Ga6PAs2Sb3 (space group No. 8); PBEsol; computed HOMO-LUMO gap: 0.000 eV
Sr3V2AsO7 (space group No. 8), dopants close together; PBEsol0; computed HOMO-LUMO gap: 2.011 eV
Ba3Au2Zn2As4 (space group P-3m1), neutral As vacancy (3-fold site), 33-atom cell; optPBE-vdW; computed HOMO-LUMO gap: 0.000 eV
In2Ga5As2Sb5 (space group No. 1), Ge-for-Ga substitution (GeGa) (site 2 of 5), 1 of 10 replaced; r2SCAN; computed HOMO-LUMO gap: 0.000 eV